compound, symmetry, system, functional, remark, result
4H-SiC, P63mc, "S on Si's site, 4H polytype, charge -1, Cs symmetry, atom: the defect's S, with 3 C as neighbours", DFT-r2SCAN, -, single-atom spring constant k_max along the stiffest direction with all other atoms clamped 15.9 eV/Å²; on-site force constant along the intermediate principal axis (all other atoms fixed) 14.5 eV/Å²; self-force constant along the softest principal axis with the rest of the lattice frozen 11.6 eV/Å²
wurtzite BeO, P63mc, "vacancy of Be next to interstitial H, charge -1, Cs symmetry, atom: the defect's H, with 1 O as neighbours", DFT-r2SCAN, -, "single-atom spring constant k_max along the stiffest direction with all other atoms clamped 36.5 eV/Å²; on-site force constant along the intermediate principal axis (all other atoms fixed) 3.69 eV/Å²; self-force constant along the softest principal axis with the rest of the lattice frozen 3.46 eV/Å²; ΔZPE (H − D, harmonic approximation) 90 meV"
c-diindium trioxide, -, "nitrogen–zirconium defect pair (N_{O}–Zr_{In}), charge 0, C1 symmetry, atom: the defect's N, with 1 Zr and 3 In as neighbours", DFT-r2SCAN, -, single-atom spring constant k_max along the stiffest direction with all other atoms clamped 22.0 eV/Å²; on-site force constant along the intermediate principal axis (all other atoms fixed) 13.9 eV/Å²; self-force constant along the softest principal axis with the rest of the lattice frozen 11.1 eV/Å²
wurtzite aluminium nitride, P63mc, "carbon-for-nitrogen substitution, charge +4, Cs symmetry, atom: the defect's C, with 1 N and 2 Al as neighbours", DFT-r2SCAN, -, single-atom spring constant k_max along the stiffest direction with all other atoms clamped 51.1 eV/Å²; on-site force constant along the intermediate principal axis (all other atoms fixed) 9.48 eV/Å²; self-force constant along the softest principal axis with the rest of the lattice frozen 4.15 eV/Å²
2H-moly disulfide, -, "nitrogen–selenium defect pair (N_{S}–Se_{S}), 2H polytype, at the measured lattice, charge 0, C1 symmetry, atom: the defect's N, with 3 Mo as neighbours", DFT-r2SCAN, -, single-atom spring constant k_max along the stiffest direction with all other atoms clamped 16.6 eV/Å²; on-site force constant along the intermediate principal axis (all other atoms fixed) 15.4 eV/Å²; self-force constant along the softest principal axis with the rest of the lattice frozen 15.1 eV/Å²
α-tin(II) oxide, -, "fluorine–hydrogen defect pair (F_{O}–H_{i}), charge 0, C2 but nearly C2v symmetry, atom: the defect's H, with 2 Sn and 1 F as neighbours", DFT-r2SCAN, -, "single-atom spring constant k_max along the stiffest direction with all other atoms clamped 7.45 eV/Å²; on-site force constant along the intermediate principal axis (all other atoms fixed) 2.29 eV/Å²; self-force constant along the softest principal axis with the rest of the lattice frozen 1.40 eV/Å²; ΔZPE (H − D, harmonic approximation) 51 meV"
m-zirconium(IV) oxide, -, "silicon–strontium defect pair (Si_{Zr}–Sr_{Zr}), charge -2, C1 symmetry, atom: the defect's Si, with 4 O as neighbours", DFT-r2SCAN, the structure may be metastable in r2SCAN, single-atom spring constant k_max along the stiffest direction with all other atoms clamped 52.2 eV/Å²; on-site force constant along the intermediate principal axis (all other atoms fixed) 42.3 eV/Å²; self-force constant along the softest principal axis with the rest of the lattice frozen 30.7 eV/Å²
zinc-blende boron nitride, -, "beryllium–hydrogen defect pair (Be_{B}–H_{i}), charge 0, Cs symmetry, atom: the defect's H, with 1 N and 1 Be as neighbours", DFT-r2SCAN, -, "single-atom spring constant k_max along the stiffest direction with all other atoms clamped 38.0 eV/Å²; on-site force constant along the intermediate principal axis (all other atoms fixed) 9.66 eV/Å²; self-force constant along the softest principal axis with the rest of the lattice frozen 2.92 eV/Å²; ΔZPE (H − D, harmonic approximation) 99 meV"
ordered Hf0.5Zr0.5O2, Pc, "nitrogen–yttrium defect pair (N_{O}–Y_{Hf}), polar orthorhombic phase, Hf and Zr in alternate (001) planes, charge +2, at a 3-fold site of O, C1 symmetry, atom: the defect's N, with 2 O and 2 Zr as neighbours", DFT-r2SCAN, -, single-atom spring constant k_max along the stiffest direction with all other atoms clamped 33.3 eV/Å²; on-site force constant along the intermediate principal axis (all other atoms fixed) 17.3 eV/Å²; self-force constant along the softest principal axis with the rest of the lattice frozen 15.1 eV/Å²
zincite (zinc monoxide), -, "silver–sodium defect pair (Ag_{Zn}–Na_{Zn}), charge 0, Cs symmetry, atom: the defect's Na, with 4 O as neighbours", DFT-r2SCAN, a nearby empty level may soften the modes too much, single-atom spring constant k_max along the stiffest direction with all other atoms clamped 6.82 eV/Å²; on-site force constant along the intermediate principal axis (all other atoms fixed) 6.56 eV/Å²; self-force constant along the softest principal axis with the rest of the lattice frozen 5.95 eV/Å²
zinc-blende indium monophosphide, -, "beryllium–sulfur defect pair (Be_{In}–S_{P}), charge 0, C3v symmetry, atom: the defect's Be, with 3 P and 1 S as neighbours", DFT-r2SCAN, -, single-atom spring constant k_max along the stiffest direction with all other atoms clamped 6.39 eV/Å²; on-site force constant along the intermediate principal axis (all other atoms fixed) 6.39 eV/Å²; self-force constant along the softest principal axis with the rest of the lattice frozen 2.52 eV/Å²
rhombohedral lanthanum aluminium oxide, R-3c, "magnesium–silicon defect pair (Mg_{Al}–Si_{Al}), charge 0, C1 symmetry, atom: the defect's Si, with 6 O as neighbours", DFT-r2SCAN, -, single-atom spring constant k_max along the stiffest direction with all other atoms clamped 30.4 eV/Å²; on-site force constant along the intermediate principal axis (all other atoms fixed) 23.0 eV/Å²; self-force constant along the softest principal axis with the rest of the lattice frozen 22.4 eV/Å²
hafnium(IV) oxide, Pca21, "carbon–hydrogen defect pair (C_{O}–H_{i}), charge +1, at a 3-fold site of O, C1 symmetry, atom: the defect's C, with 1 H, 1 O and 2 Hf as neighbours", DFT-r2SCAN, -, single-atom spring constant k_max along the stiffest direction with all other atoms clamped 40.3 eV/Å²; on-site force constant along the intermediate principal axis (all other atoms fixed) 27.4 eV/Å²; self-force constant along the softest principal axis with the rest of the lattice frozen 13.2 eV/Å²
germanium-I, -, "nitrogen–fluorine defect pair (N_{Ge}–F_{i}), at the measured lattice, charge 0, C1 but nearly Cs symmetry, atom: the defect's N, with 3 Ge as neighbours", DFT-r2SCAN, the structure may be metastable in r2SCAN, single-atom spring constant k_max along the stiffest direction with all other atoms clamped 16.0 eV/Å²; on-site force constant along the intermediate principal axis (all other atoms fixed) 14.5 eV/Å²; self-force constant along the softest principal axis with the rest of the lattice frozen 5.94 eV/Å²
hexagonal lanthanum sesquioxide, -, "aluminum–yttrium defect pair (Al_{La}–Y_{La}), charge 0, C1 but nearly Cs symmetry, atom: the defect's Al, with 4 O as neighbours", DFT-r2SCAN, -, single-atom spring constant k_max along the stiffest direction with all other atoms clamped 27.1 eV/Å²; on-site force constant along the intermediate principal axis (all other atoms fixed) 23.8 eV/Å²; self-force constant along the softest principal axis with the rest of the lattice frozen 20.5 eV/Å²
ZB gallium monoarsenide, -, "nitrogen–tin defect pair (N_{As}–Sn_{Ga}), charge -1, C3v symmetry, atom: the defect's N, with 3 Ga as neighbours", DFT-r2SCAN, -, single-atom spring constant k_max along the stiffest direction with all other atoms clamped 17.4 eV/Å²; on-site force constant along the intermediate principal axis (all other atoms fixed) 17.3 eV/Å²; self-force constant along the softest principal axis with the rest of the lattice frozen 1.54 eV/Å²
cubic boron monoarsenide, F-43m, "interstitial hydrogen, charge 0, C3v symmetry, atom: the defect's H, with 1 B and 1 As as neighbours", DFT-r2SCAN, -, "single-atom spring constant k_max along the stiffest direction with all other atoms clamped 19.7 eV/Å²; on-site force constant along the intermediate principal axis (all other atoms fixed) 1.47 eV/Å²; self-force constant along the softest principal axis with the rest of the lattice frozen 1.47 eV/Å²; ΔZPE (H − D, harmonic approximation) 64 meV"
monoclinic gallium sesquioxide, -, "sodium-for-gallium substitution, charge -2, at a 6-fold site of Ga, Cs symmetry, atom: the defect's Na, with 6 O as neighbours", DFT-r2SCAN, -, single-atom spring constant k_max along the stiffest direction with all other atoms clamped 10.5 eV/Å²; on-site force constant along the intermediate principal axis (all other atoms fixed) 9.24 eV/Å²; self-force constant along the softest principal axis with the rest of the lattice frozen 5.84 eV/Å²
α-quartz silicon(IV) oxide, -, "magnesium–sulfur defect pair (Mg_{Si}–S_{O}), charge +2, C1 symmetry, atom: the defect's S, with 2 O and 1 Si as neighbours", DFT-r2SCAN, -, single-atom spring constant k_max along the stiffest direction with all other atoms clamped 35.3 eV/Å²; on-site force constant along the intermediate principal axis (all other atoms fixed) 30.3 eV/Å²; self-force constant along the softest principal axis with the rest of the lattice frozen 13.4 eV/Å²
cubic yttrium sesquioxide, Ia-3, "aluminum–nitrogen defect pair (Al_{Y}–N_{O}), charge -1, C1 symmetry, atom: the defect's N, with 1 Al and 3 Y as neighbours", DFT-r2SCAN, -, single-atom spring constant k_max along the stiffest direction with all other atoms clamped 16.3 eV/Å²; on-site force constant along the intermediate principal axis (all other atoms fixed) 10.2 eV/Å²; self-force constant along the softest principal axis with the rest of the lattice frozen 9.01 eV/Å²
periclase (magnesium monoxide), -, "nitrogen–hydrogen defect pair (N_{O}–H_{i}), charge +1, Cs but nearly C3v symmetry, atom: the defect's H, with 1 N and 3 Mg as neighbours", DFT-r2SCAN, -, "single-atom spring constant k_max along the stiffest direction with all other atoms clamped 37.9 eV/Å²; on-site force constant along the intermediate principal axis (all other atoms fixed) 4.86 eV/Å²; self-force constant along the softest principal axis with the rest of the lattice frozen 3.32 eV/Å²; ΔZPE (H − D, harmonic approximation) 93 meV"
cubic cadmium(II) telluride, -, "phosphorus–vacancy defect pair (P_{Te}–Vac_{Cd}), charge -2, C3v symmetry, atom: the defect's P, with 3 Cd as neighbours", DFT-r2SCAN, -, single-atom spring constant k_max along the stiffest direction with all other atoms clamped 9.23 eV/Å²; on-site force constant along the intermediate principal axis (all other atoms fixed) 9.22 eV/Å²; self-force constant along the softest principal axis with the rest of the lattice frozen 1.82 eV/Å²
alpha-Al2O3, R-3c, "C on Al's site next to C on O's site, charge 0, C1 symmetry, atom: the other of the defect's two C, with 1 C and 2 O as neighbours", DFT-r2SCAN, -, single-atom spring constant k_max along the stiffest direction with all other atoms clamped 70.6 eV/Å²; on-site force constant along the intermediate principal axis (all other atoms fixed) 38.6 eV/Å²; self-force constant along the softest principal axis with the rest of the lattice frozen 20.2 eV/Å²
zircon (ZrSiO4), -, "lanthanum–phosphorus defect pair (La_{Zr}–P_{Si}), charge -2, C1 symmetry, atom: the defect's P, with 3 O and 1 Si as neighbours", DFT-r2SCAN, -, single-atom spring constant k_max along the stiffest direction with all other atoms clamped 62.9 eV/Å²; on-site force constant along the intermediate principal axis (all other atoms fixed) 42.5 eV/Å²; self-force constant along the softest principal axis with the rest of the lattice frozen 38.2 eV/Å²
hexagonal gallium mononitride, -, "lithium–phosphorus defect pair (Li_{Ga}–P_{N}), charge -2, C3v symmetry, atom: the defect's Li, with 3 N and 1 P as neighbours", DFT-r2SCAN, -, single-atom spring constant k_max along the stiffest direction with all other atoms clamped 7.46 eV/Å²; on-site force constant along the intermediate principal axis (all other atoms fixed) 6.33 eV/Å²; self-force constant along the softest principal axis with the rest of the lattice frozen 6.16 eV/Å²